Q: What does DFT (PBEsol) give for Zr₂Sn₂S₄SeTe₃ (Cm) (superlattice with a 1 + 1 repeat)?
A: The average distance from Sn to its 6 nearest neighbors is 2.841 Å and the average distance from Zr to its 6 nearest neighbors is 2.661 Å.